Calculated properties

Calculations on the band of the Ga-O stretch of OH bonded to Ga (2 modes per cell) at the reacting site after the step O-HfCl3* + H2O → O-HfCl2(OH)* + HCl (earlier: HfCl4 binds at O-H and loses Cl as HCl) on OH-terminated amorphous InGaZnO$_{4}$ (6.9 OH nm⁻²) (1.2 nm² cell) with DFT-PBEsol (remark: such values missed their lab check in r2SCAN+rVV10; one small patch, and a learned potential made the glass; other bonds also changed, which the equation doesn't show; the product may have lower forms) yield an intensity-weighted centroid of the harmonic frequencies of 621 cm-1.

Calculations on the band of the Zn-C stretch of CH2 bonded to C and Zn (one mode per cell) at the reacting site after the step O-SiMe3* + ZnEt2 → O-ZnEt* + SiMe3Et (earlier: SiMe3(NMe2) binds at O-H and loses NMe2 as HNMe2) on α-cristobalite SiO2(101) with 4.9 single silanols per nm² (1.6 nm² cell) with DFT-PBEsol (remark: such values missed their lab check in r2SCAN+rVV10; the product may have lower forms; less sure, as it couples to atoms that were held) yield a harmonic vibrational wavenumber ν̃ of 510 cm-1.

With rev-vdW-DF2, we obtain for the band of the symmetric N-H stretch of NH2 bonded to Si (2 modes per cell) at the reacting site before the step N-H* + SiMe3(NMe2) → N-SiMe3* + HNMe2 on amorphous Si$_{3}$N$_{4}$ with surface NH$_{2}$ (4.3 nm⁻²) and NH (4.3 nm⁻²) (1.2 nm² cell) (remark: such values missed their lab check in r2SCAN+rVV10; one small patch, and a learned potential made the glass) an intensity-weighted centroid of the harmonic frequencies of 3384 cm-1.

With rev-vdW-DF2, we obtain for the band of the C-H stretch of CH3 bonded to Mo and Si (the lower in wavenumber of 2 such; 2 modes per cell) at the reacting site before the step Cl* + SiMe3* → SiMe3Cl (earlier: SiMe3Cl dissociates at its bond to Cl) on pristine Mo(110) slab (1.1 nm² cell) (remark: such values missed their lab check in r2SCAN+rVV10) an intensity-weighted centroid of the harmonic frequencies of 2522 cm-1.

Calculations on the band of the O-H stretch of hydrogen-bonded OH bonded to two Al (the higher in wavenumber of 2 such; one mode per cell) at the reacting site before the step O-H* + O-Hf(OH)3* → (O)2Hf(OH)2* + H2O (earlier: HfCl4 binds at O-H and loses Cl as HCl, then H2O replaces the grafted group's Cl with OH, releasing HCl (three times)) on hydroxylated (0001) surface of α-Al$_{2}$O$_{3}$ at a bridging OH coverage of 15.3 nm⁻² (1.4 nm² cell) with DFT-PBEsol (remark: such values missed their lab check in r2SCAN+rVV10) yield a harmonic vibrational wavenumber ν̃ of 3464 cm-1.

With r2SCAN+rVV10, we obtain for the band of the Pt-C stretch of CH3 bonded to Pt (2 modes per cell) at the reacting site after the step Pt(MeCp)Me3 → C9H15Pt* + H* (Pt(MeCp)Me3 dissociates at a C-H bond of the ring's methyl) on p(2×2)-O on Ir(111) at a quarter monolayer in fcc hollows (1.0 nm² cell) (remark: such values missed their lab check in r2SCAN+rVV10; the product may have lower forms) an intensity-weighted centroid of the harmonic frequencies of 576 cm-1 and a harmonic wavenumber after deuteration (H → D) of 529 cm-1.

Calculations on a gain peak (mostly the bend of CH bonded to two C and Hf; the highest in wavenumber of 4 such) in the infrared difference spectrum (after less before, reacting groups only, field normal to the surface, 20 cm-1 line width) of the step O-H* + HfCp2Cl2 → O-Hf(C5H5)2Cl* + HCl on hydroxylated (-111) surface of monoclinic HfO$_{2}$ with 2.3 terminal OH/nm² and 2.3 bridging OH/nm² (1.3 nm² cell) with r2SCAN+rVV10 (remark: such values missed their lab check in r2SCAN+rVV10; other bonds also changed, which the equation doesn't show; the product may have lower forms) yield a harmonic vibrational wavenumber ν̃ of 1477 cm-1.

With DFT-PBEsol, we obtain for the band of the symmetric stretch of H bonded to Ru and Si (mixed with the antisymmetric stretch of H bonded to Ru and Si; 2 modes per cell) at the reacting site before the step SiH3* → SiH2* + H* (earlier: SiH4 dissociates at its bond to H) on pristine Ru(0001) slab (1.0 nm² cell) (remark: such values missed their lab check in r2SCAN+rVV10; other bonds also changed, which the equation doesn't show) an intensity-weighted centroid of the harmonic frequencies of 1788 cm-1.

Calculations on Mo on W's site next to interstitial H in 2H-WS2 (P63/mmc) (2H polytype, at the measured lattice, charge 0, Cs symmetry, local vibrational mode: the 2nd highest of 4, a bend or wag of H across its bond to S) with RPBE yield an ω$_{harm}$ of 629 cm-1.

With rev-vdW-DF2, we obtain for the band of the Mo-S stretch of S bonded to Ge and Mo (one mode per cell) at the reacting site after the step S-H* + MoO2Cl2 → S-MoO2Cl* + HCl on fully passivated Ge(100)-2×1 with one SH on each dimer atom along one side of the row and one H on each along the other (1.3 nm² cell) (remark: the product may have lower forms) a harmonic vibrational wavenumber ν̃ of 436 cm-1.

Calculations on the band of the rock of SiH3 bonded to Si (mixed with the motion of the slab's own bonds; 4 modes per cell) at the reacting site after the step Si2H6(g) → SiH3* + SiH3* (at the two atoms of one dimer (bare Si and bare Si)) on (001)-oriented Si$_{0.75}$Ge$_{0.25}$ (2×1 surface, H-capped apart from the active site) (2.4 nm² cell) with r2SCAN+rVV10 (remark: the product may have lower forms) yield an intensity-weighted centroid of the harmonic frequencies of 518 cm-1 and a harmonic wavenumber after deuteration (H → D) of 410 cm-1.

With DFT-PBEsol, we obtain for the band of the bend of OH bonded to Mo and two Zr (the lower in wavenumber of 2 such; one mode per cell) at the reacting site after the step O-H* + MoO2Cl2 → O-MoO2Cl* + HCl on hydroxylated (001) surface of monoclinic ZrO$_{2}$ with 7.5 bridging OH groups per nm² (1.1 nm² cell) (remark: such values missed their lab check in r2SCAN+rVV10; the product may have lower forms; less sure, as it couples to atoms that were held) a harmonic vibrational wavenumber ν̃ of 563 cm-1.

With PBEsol at r2SCAN's lattice, we obtain for an O interstitial neighboring Sc substituting for Si (O$_{i}$–Sc$_{Si}$) in 4H-SiC (4H polytype, charge -1, Cs symmetry, local vibrational mode: the 3rd highest of 3, in a phonon gap) (remark: its lab check passed, but had no case like this) an ω$_{harm}$ of 642 cm-1.

With r2SCAN+rVV10, we obtain for a gain peak (mostly the Mo-O stretch of O bonded to Mo) in the infrared difference spectrum (after less before, reacting groups only, field normal to the surface, 20 cm-1 line width) of the step MoO2Cl2 → MoO2Cl* + Cl* on pristine GaN(10-10) (1.0 nm² cell) (remark: the product may have lower forms) a harmonic vibrational wavenumber ν̃ of 1037 cm-1.

With r2SCAN+rVV10, we obtain for the band of the Si-H stretch of SiH bonded to three Si (4 modes per cell) beside the reacting site before the step BCl3(g) → BCl2* + Cl* (at two bonded surface atoms (bare Si and bare Si)) on Si(110) slab with H atoms on the remaining surface sites (1.3 nm² cell) an intensity-weighted centroid of the harmonic frequencies of 2144 cm-1, a Morse estimate of the anharmonic vibrational wave number of 2064 cm-1 and a harmonic wavenumber after deuteration (H → D) of 1542 cm-1.

Calculations on S substituting for As neighboring Be substituting for Ga (S$_{As}$–Be$_{Ga}$) in GaAs (charge 0, C3v symmetry, local vibrational mode: the highest of 2, 2-fold degenerate) with DFT-r2SCAN yield an ω$_{harm}$ of 473 cm-1 and an ω$_{harm}$ (64-site cell, 1 k-point) of 476 cm-1.

Calculations on interstitial N neighboring S substituting for N (N$_{i}$–S$_{N}$) in AlN (charge 0, Cs symmetry, local vibrational mode: the 2nd highest of 2) with RPBE at r2SCAN's lattice (remark: may lie within the host's longitudinal optical band) yield an ω$_{harm}$ (72-site cell, 1 k-point) of 912 cm-1.